Simulation summary

- Li on Ta's site in amorphous Ta40W35Si25, mean over sites: PBEsol on r2SCAN geometries (remark: not checked against measurements; a learned potential made the glass; only 2 sites gave a value) substitution energy (against bulk Li and bulk Ta) 0.99 eV